First-principles data

C28H22N4 in P-1 / r²SCAN+rVV10 / average QTAIM atomic volume of C: 10.2 Å3 / average QTAIM atomic volume of H: 6.3 Å3 / average QTAIM atomic volume of N: 12.6 Å3
Ba₂SrTe₂ in P4/mbm / r²SCAN+rVV10 / wavelength of the dip in R(λ): 510 nm / reflectivity at the dip: 14 %
AgPaS₃ in Pmc2₁ / r²SCAN / interband threshold energy Eib: 0.43 eV / opaque-surface solar absorptance α_sol: 61 % / T_vis of a 10 nm film: 39 % / width of the hyperbolic frequency range: 0.00 eV / average interband ε₂ between 800 and 2500 nm: 8.6
ZnInGaTe2S2 in P1 / r²SCAN+rVV10 / mean atoms-in-molecules (AIM) charge on Zn: 0.77 e / mean atoms-in-molecules (AIM) charge on In: 1.07 e / mean atoms-in-molecules (AIM) charge on Ga: 1.01 e / mean atoms-in-molecules (AIM) charge on Te: -0.51 e / mean atoms-in-molecules (AIM) charge on S: -0.92 e
Pt2AgSn in P4/mmm, 119Sn Mössbauer spectrum / r²SCAN / isomeric shift of Sn referred to CaSnO₃ or SnO₂: 1.51 mm/s / Mössbauer quadrupole splitting of tin: 0.44 mm/s / Vzz(Sn): -5.32 ×10²¹ V/m² / EFG asymmetry parameter η at the Sn site: 0.00
Sr₃Mg₂Ag₇ in R3̄m / r²SCAN / average QTAIM atomic volume of Sr: 21.0 Å3 / average QTAIM atomic volume of Mg: 8.4 Å3 / average QTAIM atomic volume of Ag: 28.7 Å3
Na₂PbRh₂O₆ in C2/m / r²SCAN / electron effective mass at 4° from the normal to the ab plane: 0.81 mₑ / electron effective mass perpendicular to that direction: 0.72 mₑ
La₇Rh₄Pt in Cm / r²SCAN / formation energy from the elements: -0.77 eV per atom
K2Tl2Te2Se in C2/m / r²SCAN+rVV10 / potassium 3p occupation number per atom: 6.0 / EF-referenced center of mass of the occupied K 3p partial DOS: -14.38 eV / thallium 6s occupation number per atom: 1.6 / EF-referenced center of mass of the occupied Tl 6s partial DOS: -5.65 eV / thallium 6p occupation number per atom: 1.4 / tellurium 5s occupation number per atom: 1.8
Sr₂Cu₃Au in Fmmm / r²SCAN / unscreened Drude plasma energy: 4.61 eV / lowest principal unscreened plasma frequency: 4.00 eV / ħω of the lowest plasmon: 7.32 eV / plasmonic FOM (−Re ε/Im ε) at 633 nm: 0.47 / opaque-surface solar absorptance α_sol: 40 % / T_vis of a 10 nm film: 40 %
Ba₂Au₄InGe₃ in P4̄m2 / r²SCAN / total DOS at the Fermi energy calculated with SOC: 0.42 per eV per atom
antiperovskite Ca₃PbO in Pm3̄m / r²SCAN / bulk modulus: 58 GPa
Mg₄In₂N in I4₁/amd / r²SCAN / cell volume per atom: 18.1 Å^3/atom
Ag₅Bi in Cmmm / r²SCAN / mean atoms-in-molecules (AIM) charge on Ag: -0.02 e / mean atoms-in-molecules (AIM) charge on Bi: 0.11 e
Ba₄AuZn in P4/mmm / r²SCAN+rVV10 / abs. cross section per particle volume (small sphere in water, 400–700 nm): 39 μm²/μm³ / abs. cross section per particle volume (small sphere in water, 700–1350 nm): 7.7 μm²/μm³
Sc₂Zn₂Ga₃ in Cmcm / r²SCAN / average interband ε₂ between 800 and 2500 nm: 31